DFT results

(101) surface of α-cristobalite SiO<sub>2</sub> with a single-silanol density of 4.9 nm⁻², C atom (in C8H21HfN2; bonded to 2 H, N and C; C-N 1.46 Å, C-C 1.53 Å; one of 3 alike) of the adsorbed product of the step O-Hf(NEt2)3* → O-HfH(NEt2)2* + EtN=CHMe (earlier: Hf(NEt2)4 binds at O-H and loses NEt2 as HNEt2), adsorption density 0.61 nm⁻² | HSE06 ΔSCF on r2SCAN+rVV10 geometries (remark: not checked against measurements; the product may have lower forms) | core-level C 1s binding-energy shift (relative to C bonded to 2 H, N and C in gaseous Hf(NEt2)4) -0.06 eV